When a sheet of Sn3S2Se4 [C2/m] (2 layers) is calculated with HSE06@PBE, the electron affinity (EA) is 5.1 eV.